Q: What does r2SCAN meta-GGA give for tetragonal Hf₂Bi (P4/nmm)?
A: The V/N is 24.9 Å^3/atom.

Q: What does r2SCAN meta-GGA give for orthorhombic Cr₂GeO₆ (Cmmm)?
A: The V/N is 9.4 Å^3/atom.

Task: estimate the r2SCAN+rVV10 result for rhombohedral La₅RhTe₄ (R-3m).
Answer: V/N 32.3 Å^3/atom

Q: What does r2SCAN+rVV10 give for rhombohedral SiB₃₁P₃₂ (R3m)?
A: The V/N is 11.8 Å^3/atom.